α-cristobalite SiO2(101) with single silanols (one OH per surface Si) at 4.9 per nm², reaction O-HfBr3* + NH3 → O-HfBr2(NH2)* + HBr (co-reactant's ligand exchange; following O-H* + HfBr4 → O-HfBr3* + HBr; the grafted Hf is bonded to one O and one OH of the surface), cell cross-section 1.63 nm² parallel to the surface / r²SCAN+rVV10 (remark: this method missed its lab check on barriers) / surface reaction barrier from the adsorbed reactant, E_act: 1.88 eV / transition-state energy relative to the separated reactants: 0.64 eV / reverse barrier height with respect to the products in their adsorbed state: 0.26 eV / overall activation energy, largest rise from any state to a later one, with desorption included: 2.17 eV
otherwise H-terminated Si(001)-2×1 with −3.0% in-plane strain, reaction Cl* + H* → HCl(g) (recombinative desorption) at neighbouring atoms of two dimers in one row (Si-Cl and Si-H), cell cross-section 2.22 nm² parallel to the surface / rev-vdW-DF2//r²SCAN+rVV10 (remark: r2SCAN+rVV10 missed its lab check on barriers; a state with two lone dangling bonds may have a lower, spin-polarized form; the saddle may be that of another motion) / barrier height: 2.79 eV / reverse barrier height with respect to the products in their adsorbed state: 0.01 eV / overall activation energy, largest rise from any state to a later one, with desorption included: 3.14 eV
otherwise H-terminated Si(110), reaction Si2H6(g) → Si2H5* + H* (dissociative adsorption) at two bonded surface atoms (bare Ge and bare Ge), cell cross-section 1.25 nm² parallel to the surface / HSE06-D3(BJ)//r²SCAN+rVV10 with a CCSD(T) cluster correction (remark: r2SCAN+rVV10 missed its lab check on barriers) / surface reaction barrier from the adsorbed reactant, E_act: 0.71 eV / transition-state energy relative to the separated reactants: 0.25 eV / reverse activation barrier Ea(rev): 2.20 eV / ΔE‡_overall, largest rise from any state to a subsequent one: 0.71 eV